First-principles data

rev-vdW-DF2 predicts that Ni substituting for one Si atom in the outermost atomic layer of Si-terminated PtSi(011) (axes b < a < c, Ni relaxes off the site) (remark: this method missed its lab check on pure metals) has a substitution energy (Ni taken from ferromagnetic solid Ni, Si returned to solid Si) of 0.65 eV and a segregation energy (from the like site 5.1 Å deep, negative if this site is favored) of -0.31 eV. LAK on r²SCAN geometries gives an O atom (bonded to 2 In and 3 Zn; to 2 In and 2 Zn without the defect; 3.31 Å from the defect) at interstitial H (charge +1; as a hydroxyl; nearest metals Zn at 2.2 Å, Zn at 2.4 Å, Zn at 2.5 Å, Ga at 2.5 Å and In at 2.7 Å) in In-Ga-Zn oxide (amorphous, 1:1:2 metal atomic ratio) (remark: such values missed their lab check; a learned potential made the glass) a quadrupole coupling C_Q of ¹⁷O of 1.79 MHz. B2GP-PLYP-D3(BJ)//ωB97X-D3(BJ) predicts that gaseous HfF4(PMe3) (name: tetrafluoro(trimethylphosphine)hafnium) (remark: not checked against measurements) has a vertical ionization energy of 9.90 eV and an adiabatic ionization energy of 8.50 eV. LDA gives m-Hf0.5Zr0.5O2 (space group P21/c) with substitutional La at 12.5% and Ti at 6.25% of cation sites plus charge-compensating vacancies at 3.12% of O sites (stress-free, one quasi-random Hf13Zr13La4Ti2O62 cell) (remark: not checked against measurements) a shortest edge of the pseudocubic cell of 5.117 Å, a middle edge of the pseudocubic cell of 5.171 Å and a longest edge of the pseudocubic cell of 5.280 Å. r²SCAN on r²SCAN+rVV10 geometries predicts that a C atom (bonded to 3 H and C) of intact adsorbed EtOH on a-Al2O3 (7.2 F/nm²) (coverage 0.90 per nm²) (remark: one small patch, and a learned potential made the glass; the surface is metastable, as it has a lower form) has a Bader charge of C (ground state) of 0.02 e, a Bader charge of C (with the core hole, counting its charge) of -1.12 e and an adsorbate's gain of Bader electrons with the core hole (which overstates the charge transfer) of 0.06. r²SCAN+rVV10 predicts that strontium-doped ZrO2 in the polar Pca2_1 phase, Sr on 3.12% of cation sites with compensating V_O on 1.56% of O sites ((111) film at 0% biaxial strain, one quasi-random Zr31SrO63 cell, uniform polarization reversal with the polar and spacer layers swapping roles) has a mean travel of the anions relative to the cations of 0.538 Å and an effective charge of an anion over its travel of -1.97 e. ωB97M-V//ωB97X-D3(BJ) predicts that the gas-phase dissociation SiHMeCl2⁺ → SiMeCl2⁺ + H (remark: not checked against measurements) has a dissociation energy at 0 K of 0.53 eV. r2SCAN predicts that interstitial B in α-quartz SiO2 (space group P3221) (charge -1, atom: Si with 3 O at 1.63 to 1.65 Å and 1 B at 1.96 Å, 2.0 Å from the defect) has a Bader charge of Si (ground state) of 2.89 e and a change in the Bader charge of Si (from the perfect crystal) of -0.34 e. HSE06 predicts that interstitial O near the interface of amorphous SiO2 on amorphous InGaZnO4 (3.2 Å into the amorphous InGaZnO4 from interface 2, bonded to 2 In + 1 O at charge +1, bonded to 3 In + 1 Zn at charge -2) (remark: one site in one model) has a net spin moment (charge state +1) of 1 μB, a length of the O atom's shortest bond, to O (charge state +1) of 1.297 Å, an intrinsic atomic orbital (IAO) charge of the O atom (charge state +1) of -0.19 e and a largest Hirshfeld spin of one atom, on O (charge state +1) of 0.53 μB. r²SCAN+rVV10 with PBEsol's Born charges and ε∞ predicts that Hf-substituted perovskite SrTiO3 (1 Hf on Ti sites per 4 formula units) ((110) film at -2% biaxial strain, space group P1, pseudocubic axes a ≤ b, single domain at 0 K and fixed strain) (remark: this method missed its lab check; for one orientation of the dopants; the cell is polar, so this may be a frozen ferroelectric's response; omits the quantum motion that keeps real SrTiO3 non-polar) has a mean static permittivity of 139, a static permittivity normal to the film of 67.0, a static permittivity along a of 83.9, a static permittivity along b of 84.1 and a static permittivity along c of 248. harmonic transition-state theory on RPBE//rev-vdW-DF2 predicts that the reaction W(Cp)* → W* + (Cp)* on W(110) (remark: no saddle, and the path may rise further) has a log10 of the forward rate constant in s⁻¹ (200 °C) of 3.4, a log10 of the forward rate constant in s⁻¹ (300 °C) of 4.8, a log10 of the forward rate constant in s⁻¹ (400 °C) of 5.8 and a log10 of the backward rate constant in s⁻¹ (300 °C, per site at unit coverages) of 10.1. detailed balance with unit sticking on RPBE//rev-vdW-DF2 gives CFCOH adsorbed on Cu(111) (remark: the same calculation in rev-vdW-DF2 missed its lab check on binding energies) a log10 of the desorption rate constant in s⁻¹ (200 °C) of -0.8, a log10 of the desorption rate constant in s⁻¹ (300 °C) of 2.5 and a log10 of the desorption rate constant in s⁻¹ (400 °C) of 4.7. LDA predicts that a 5-layer stack of WS2 in AbA CaC BcB AbA BaB stacking (sites lettered from the bottom, anions in capitals) (remark: not checked against measurements; the LDA lacks long-range dispersion) has an interlayer binding energy (per interface) of 12.24 meV/Å². optB88-vdW//rev-vdW-DF2 gives the reaction Ni(CH2CHCH)(Cp)* → Ni(Cp)* + CH2CHCH* on Si-terminated NiSi2(111) (remark: this method puts whole depositions too far uphill) a reaction energy (each species adsorbed separately) of -0.55 eV. LDA predicts that yttrium-doped Hf0.5Zr0.5O2 in the polar Pca2_1 phase, Y on 6.25% of cation sites with compensating V_O on 1.56% of O sites ((001) film at -2% biaxial strain, one quasi-random Hf15Zr15Y2O63 cell) (remark: not checked against measurements) has a lattice constant a of 5.103 Å, a lattice constant b of 4.912 Å and a lattice constant c of 5.117 Å. PBE0-D3(BJ)/SMD//B3LYP-D4 with no outer waters predicts that the aqueous conversion of [Sn(C3H4N2)(H2O)3]²⁺ (distorted seesaw, singlet, ligand bound by 1 ring N, protonated at ring N) to [Sn(C3H4N2)(H2O)5]²⁺ (pentagonal pyramidal, singlet, ligand bound by 1 ring N, protonated at ring N) (balanced by liquid water; ligand, in any protonation state: imidazole) (remark: not checked against measurements) has a standard Gibbs energy change at 25 °C of 17.6 kJ/mol. PW6B95-D3(BJ)//ωB97X-D3(BJ) predicts that the gas-phase protolysis Ir(acac)3 + HCl → Ir(acac)2Cl + Hacac (Hacac: acetylacetone (enol), acac: acetylacetonate) (remark: the same calculation in ωB97M-V missed its lab check on transition metals' reaction enthalpies) has a reaction enthalpy at 298 K of 95.2 kJ/mol. r²SCAN+rVV10 gives the reaction Si-O + H2O → Si-OH + H-O of one molecule with one Si-O bond in amorphous SiOₓ with x = 1.5 (modelled as Si44O66) (at one 1.6 Å bond picked as typical, with the attacked Si bonded to 4 O, and the leaving O to 2 Si at an angle of 156° to the bond) (remark: this method missed its lab check on reaction energies; the glass is a bond-switching model; the attacked bond doesn't fully break) a free energy of reaction (each gas at 1 bar, 25 °C) of 0.93 eV, a free energy of reaction (each gas at 1 bar, 400 °C) of 1.57 eV and a free energy of reaction (each gas at 1 bar, 900 °C) of 2.37 eV. r²SCAN ΔSCF on r²SCAN+rVV10 geometries predicts that an O atom (in a molecule with no bond to the surface; bonded to H and C; accepting an H bond from O, donating an H bond to O) of intact adsorbed iPrOH on Si(100)-(2×1) with one OH and one H coadsorbed on each dimer in a non-alternating arrangement along the row (coverage 0.85 per nm²) (remark: not checked against measurements) has a core-level O 1s binding-energy shift (relative to O bonded to H and C in gaseous iPrOH) of -1.50 eV, an initial-state part of the O 1s shift (relative to O bonded to H and C in gaseous iPrOH) of 0.26 eV and a final-state (screening) part of the O 1s shift (relative to O bonded to H and C in gaseous iPrOH) of -1.76 eV. r²SCAN+rVV10 gives magnesium- and silicon-codoped wurtzite GaN, with 8.33% and 8.33% of cation sites occupied, respectively (stress-free, one quasi-random Ga40Mg4Si4N48 cell) an effective coordination number of N of 3.8 and a mean bond length of N of 1.924 Å. scalar-relativistic PBE0 gives a neutral Y atom interacting with a neutral Hg atom in vacuum (lowest electronic state found, head-on collision, by centre-of-mass energy) (remark: not checked against measurements) a distance of closest approach (at 1 eV) of 2.427 Å, a distance of closest approach (at 3 eV) of 2.160 Å, a distance of closest approach (at 10 eV) of 1.838 Å, a distance of closest approach (at 30 eV) of 1.537 Å, a distance of closest approach (at 100 eV) of 1.227 Å and a distance of closest approach (at 300 eV) of 0.974 Å. PBEsol + Boltzmann transport with a constant mean free path gives LiLaBi2 (space group #129) (r2SCAN structure) (remark: the same calculation in r2SCAN missed its lab check; without dispersion, so weakly bound layers or chains may lie too far apart; so anisotropic that a polycrystal's value can lie far from the mean) an ordinary weak-field Hall coefficient at 295 K (negative if electron-like) (field along a) of -0.274 ×10⁻¹⁰ m³/C, an ordinary weak-field Hall coefficient at 295 K (negative if electron-like) (field along c) of 5.41 ×10⁻¹⁰ m³/C and an ordinary weak-field Hall coefficient at 295 K (negative if electron-like) (averaged over directions) of 1.62 ×10⁻¹⁰ m³/C. r²SCAN with semicore states predicts that a Zn atom (bonded to 4 O at 1.89 to 2.05 Å) (the lower in coupling of 2 such) in amorphous oxide of Ga and Zn in the atomic ratio 1:1 (defect-free, quenched sample 1) (remark: such values missed their lab check; a learned potential made the glass; the sign means little, as η is near 1) has a quadrupole coupling C_Q of ⁶⁷Zn of -21.6 MHz. rev-vdW-DF2 predicts that Ti(CH2)(CH3)* → Ti(CH3)* + CH2* on Si-terminated C54-TiSi2(111) (remark: this method puts whole depositions too far uphill) has a reaction energy (each species adsorbed separately) of 0.02 eV. r²SCAN+rVV10//rev-vdW-DF2 predicts that the loss of one H atom from adsorbed CH3CH2CH3 to the Co/Si-terminated CoSi(100) surface, leaving CH3CHCH3* and H* (remark: not checked against measurements; the slab's lower magnetic state isn't used) has a reaction energy (each species adsorbed separately) of 0.15 eV. scalar-relativistic MP2 predicts that an isolated pair of neutral Na atoms (lowest electronic state found, classical scattering by the repulsive part of the potential, by centre-of-mass energy) (remark: not checked against measurements) has a momentum-transfer cross section (at 100 eV) of 2.30 Å², a momentum-transfer cross section (at 300 eV) of 1.17 Å², a momentum-transfer cross section (at 1000 eV) of 0.468 Å² and a momentum-transfer cross section (at 3000 eV) of 0.186 Å². r²SCAN+rVV10 predicts that the reaction Zr* + 4 F* + 4 HBr(g) → Zr vacancy + ZrBr4(g) + 4 HF(g) at a top Zr atom (originally bonded to 6 F) on β-ZrF4 (100) facet (1.54 nm² cell) (remark: this method missed its lab check on which materials etch) has an overall reaction energy per atom removed of 4.14 eV. harmonic transition-state theory on rev-vdW-DF2 predicts that the dissociation of adsorbed Co(CH2CHCH2) into adsorbed Co and adsorbed CH2CHCH2 on the Si-terminated CoSi2(111) surface (remark: this method missed its lab check on barriers) has a log10 of the forward rate constant in s⁻¹ (200 °C) of 3.0, a log10 of the forward rate constant in s⁻¹ (300 °C) of 4.7, a log10 of the forward rate constant in s⁻¹ (400 °C) of 5.9 and a log10 of the backward rate constant in s⁻¹ (300 °C, per site at unit coverages) of 10.1. LAK on r²SCAN geometries predicts that an O atom (bonded to 1 In and 3 Zn; 3.37 Å from the defect) at an O vacancy (charge +2; the missing O was bonded to 3 In and 1 Zn; nearest metals In at 2.0 Å, In at 2.2 Å, In at 2.6 Å, Zn at 2.8 Å and Zn at 2.9 Å) in amorphous oxide of In and Zn in the atomic ratio 1:3 (remark: such values missed their lab check; a learned potential made the glass; includes a lasting rearrangement of the glass; the sign means little, as η is near 1) has a quadrupole coupling C_Q of ¹⁷O of -3.76 MHz. rev-vdW-DF2 predicts that Cp adsorbed on Ir(111) precovered with 5.8 O per nm² (1.03 nm² cell) has a shortest bond from adsorbate C to surface Ir of 2.15 Å and a longest C-C bond length within the adsorbate of 1.49 Å. r²SCAN+rVV10 predicts that wurtzite AlN doped with 25% Sc on the cation sites ((0001) film at -3% biaxial strain, one quasi-random Al36Sc12N48 cell) (remark: not checked against measurements) has a lattice constant a of 3.124 Å and a lattice constant c of 5.141 Å. optB88-vdW//rev-vdW-DF2 predicts that adsorbed HI + adsorbed O → adsorbed OH + adsorbed I over Co(0001) (remark: the same calculation in rev-vdW-DF2 missed its lab check; no saddle, as the path falls straight to the products) has an energy of the proposed path's top above the separately adsorbed reactants of 0.03 eV.